Calculated properties

Crystal	Symmetry	Functional	Remark	net spin moment [μB/atom]
ordered Mg0.5Hg0.5Te	R3m, no. 160	HSEsol	-	0.00
Sc16Ni3Pd5	R3m, no. 160	r²SCAN	-	0.00
Ba2MnPt2	P-3m1, no. 164	r2SCAN+rVV10	-	0.00
NaSn2Sb2	C2/m, no. 12	r2SCAN+rVV10	-	0.00
K2Mg7Sn2As8	P-4m2, no. 115	r2SCAN+rVV10	-	0.00
CoNi2	P63/mmc, no. 194	r²SCAN	-	1.11
KCu3Cr6O12	P-62m	r²SCAN	the magnetic order is undecided	0.73
MnSnSb2	I-42d, no. 122	HSE06+D3	-	0.00
wurtz-kesterite Li2ZnSnS4	-	r²SCAN	-	0.00
ZnTi6N4	Cmcm, no. 63	r²SCAN	-	0.00
barium ferrate (BaFeO4)	Pnma, no. 62	r2SCAN+U	-	0.00
Pd3As2P4	Pbca, no. 61	r²SCAN	-	0.00
CsCu7Sn8	P-3m1, no. 164	LDA	-	0.00
Ba2PdH4	P1, no. 1	r2SCAN+rVV10	-	0.00
BaCaMgMoO6	R3, no. 146	r²SCAN	-	0.00
Ni7Ga2O10	P1, no. 1	r2SCAN+U	-	0.00
Sc7HfV7O29(CO3)	Cm, no. 8	HSE06	-	0.00
SrBe2N2	P4/mbm, no. 127	r²SCAN	-	0.00
AlB2-type MgB2	P6/mmm	r²SCAN	-	0.00
ZrTaN2	R-3m, no. 166	r²SCAN	-	0.00
PbPtCl4	Cmc21, no. 36	HSE06	-	0.00
Y7TiGeW7O32	P1, no. 1	r2SCAN+U	the magnetic order is undecided	0.02
Cu2AlO4	Fd-3m, no. 227	r²SCAN	-	0.43
CaNiGe3	Pm-3n, no. 223	r²SCAN	-	0.00